DFT results

Calculations on a vacancy of Si next to interstitial Li in diamond cubic Si (Fd-3m) (charge +1, spin 1, about Cs symmetry, nucleus: Si with 3 Si at 2.35 to 2.36 Å, 3.97 Å from the atom with the most spin) with DD-PBE0 on HSE06 geometries (remark: rough, as it's sensitive to the k-mesh; the isotropic part lacks core polarization) yield an isotropic ²⁹Si hyperfine coupling a of 3.84 MHz and an axial ²⁹Si hyperfine coupling b (A∥ = a + 2b) of 4.97 MHz. With HSE06 hybrid DFT, we obtain for a substitutional oxygen impurity at the carbon site in 4H-silicon carbide (P6₃mc) (4H polytype, charge +1, spin 1/2, on the hexagonal site of C, about Cs symmetry, nucleus: Si with 3 C at 1.85 Å, with the most spin) (remark: the isotropic part lacks core polarization) an isotropic ²⁹Si hyperfine coupling a of -329 MHz and an axial ²⁹Si hyperfine coupling b (A∥ = a + 2b) of -62.1 MHz.